Simulation summary

When the reaction SiH3N(CH3)2* → N(CH3)2* + SiH3* on Si-terminated MnP-type RhSi(011) (axes b < a < c) precovered with 7.6 Cl per nm² (1.58 nm² cell) is calculated with harmonic transition-state theory on RPBE//rev-vdW-DF2 (remark: the layer rearranges into a higher form than its reference, and a lower one may exist; may be too fast, as any rise to the separated fragments isn't counted; the reactant is unbound in this method, so this means little), the log10 of the forward rate constant in s⁻¹ at 200 °C is 7.9, the log10 of the forward rate constant in s⁻¹ at 300 °C is 8.7 and the log10 of the forward rate constant in s⁻¹ at 400 °C is 9.4.